Crystal & Symmetry & Theory & Result \\
\hline
Pd(SO4)2 & No. 12 & r2SCAN+rVV10 & centroid of the Pd-projected phonon DOS 249 1/cm; centroid of the S-projected phonon DOS 635 1/cm; centroid of the O-projected phonon DOS 517 1/cm \\
lanthanum osmium oxide (La3Os2O10) & No. 12 & r²SCAN & centroid of the La-projected phonon DOS 121 1/cm; centroid of the Os-projected phonon DOS 204 1/cm; centroid of the O-projected phonon DOS 425 1/cm \\
Sb2O(SO4)2 & P41212 & r²SCAN & centroid of the Sb-projected phonon DOS 138 1/cm; centroid of the S-projected phonon DOS 673 1/cm; centroid of the O-projected phonon DOS 482 1/cm \\
cubic quadruple perovskite CaMn7O12 & - & r2SCAN+U & centroid of the Ca-projected phonon DOS 164 1/cm; centroid of the Mn-projected phonon DOS 277 1/cm; centroid of the O-projected phonon DOS 395 1/cm \\
La2BiNiO6 & P21/c & r2SCAN+U & centroid of the La-projected phonon DOS 123 1/cm; centroid of the Bi-projected phonon DOS 132 1/cm; centroid of the Ni-projected phonon DOS 209 1/cm; centroid of the O-projected phonon DOS 323 1/cm \\
BiIrTe & P213 & r²SCAN & centroid of the Bi-projected phonon DOS 114 1/cm; centroid of the Ir-projected phonon DOS 131 1/cm; centroid of the Te-projected phonon DOS 151 1/cm \\
indium vanadium oxide (In2VO5) & No. 33 & r2SCAN+U & centroid of the In-projected phonon DOS 161 1/cm; centroid of the V-projected phonon DOS 326 1/cm; centroid of the O-projected phonon DOS 427 1/cm \\
CrRhGeO6 & No. 102 & r2SCAN+U & mean vibrational frequency 429 1/cm; θ_D (from mean phonon frequency) 824 K; largest gap in the phonon spectrum 54 1/cm; vibrational zero-point energy 79.8 meV/atom; specific heat capacity at constant volume c_V (T = 298 K) 0.485 kJ/(kg K) \\
SrNi2TeO6 & R3 & r2SCAN+U & centroid of the Sr-projected phonon DOS 149 1/cm; centroid of the Ni-projected phonon DOS 210 1/cm; centroid of the Te-projected phonon DOS 253 1/cm; centroid of the O-projected phonon DOS 447 1/cm \\
La-Ni-In compound LaNi2In & No. 51 & r²SCAN & centroid of the La-projected phonon DOS 99 1/cm; centroid of the Ni-projected phonon DOS 151 1/cm; centroid of the In-projected phonon DOS 111 1/cm \\
C16H18Cs2N4O12V2 & No. 2 & r2SCAN+rVV10 & centroid of the Cs-projected phonon DOS 60 1/cm; centroid of the V-projected phonon DOS 387 1/cm; centroid of the C-projected phonon DOS 877 1/cm; centroid of the O-projected phonon DOS 425 1/cm; centroid of the N-projected phonon DOS 722 1/cm; centroid of the H-projected phonon DOS 1668 1/cm \\
barium ruthenium oxide (Ba6Ru3O14) & No. 143 & r²SCAN & mean vibrational frequency 267 1/cm; θ_D (from mean phonon frequency) 513 K; largest gap in the phonon spectrum 83 1/cm; vibrational zero-point energy 49.7 meV/atom; specific heat capacity at constant volume c_V (T = 298 K) 0.357 kJ/(kg K) \\